According to r²SCAN, the neutral Ta vacancy in N₄TaTi₄ (I4/m, #87) (36-atom cell, chemical potentials of the pure elements) has a defect formation energy of 1.87 eV. According to PBEsol, a neutral Ta antisite on the Cr site in CrTa₃ (P4/mmm, #123) (Cr-rich limit, 32-atom supercell) has a defect formation energy of 0.32 eV. At the PBEsol level, neutral interstitial As in As₄LaY₃ (Cmmm, #65) (48-atom cell, chemical potentials of the pure elements) shows a defect formation energy of 2.60 eV. According to PET-OMat-S (machine-learned potential), a neutral Zn vacancy in Cu7Zn (Fm-3m) (32-atom cell, Cu-rich) has a defect formation energy of 1.09 eV.